First-principles data

Ti2V3Al (Amm2); PET-MAD-S 1.6 (machine-learned potential) (remark: doubtful: the cell and its end members may not have kept one structure); energy of mixing from V5Al and Ti5Al in the Cmmm structure: 40.16 meV/atom